First-principles data

Crystal, Space group, System, Theory, Remark, Fermi-contact hyperfine coupling a for silicon-29 [MHz], Axial component b of the ²⁹Si hyperfine tensor (A∥ = a + 2b) [MHz]
diamond cubic Si, Fd-3m, "vacancy of Si next to interstitial Li, charge +1, spin 1, about Cs symmetry, nucleus: Si with 3 Si at 2.32 to 2.36 Å and 1 Li at 2.54 Å, 4.26 Å from the atom with the most spin", DD-PBE0 on HSE06 geometries, the isotropic part lacks core polarization, -42.7, -19.1
β-carborundum, -, "Va_{Si}, 3C polytype, charge +1, spin 1/2, about C2v symmetry, nucleus: Si with 4 C at 1.85 to 1.90 Å, 1.85 Å from the atom with the most spin, mean of 6 alike", PBEsol on HSE06 geometries, "a lower, rearranged state exists; the state is in doubt; may be spin-contaminated; the isotropic part lacks core polarization", 16.8, 0.35
β-trisilicon tetranitride, -, "H_{i}-C_{N} associate, charge -1, spin 1/2, on the N site with 3 Si at a mean 1.74 Å, about Cs symmetry, nucleus: Si with 4 N at 1.73 to 1.84 Å, with the most spin, mean of 2 alike", PBEsol on HSE06 geometries, this charge is never the stable one; the isotropic part lacks core polarization, -44.8, -18.6